DFT results

| Crystal | Case | Theory | Remark | ⁷¹Ga quadrupolar coupling constant C_Q [MHz] |
|---|---|---|---|---|
| a-InGaZnO4 obtained at a quenching rate of 3 K ps⁻¹ | Ga atom (bonded to 4 O; 3.49 Å from the defect) at interstitial H (charge -1; as H on metal; nearest metals In at 1.9 Å, In at 2.0 Å, Ga at 2.7 Å, Ga at 2.8 Å and Zn at 3.0 Å) | LAK on r²SCAN geometries | such values missed their lab check; a learned potential made the glass; usually not the lowest form at this charge; the sign means little, as η is near 1 | -14.3 |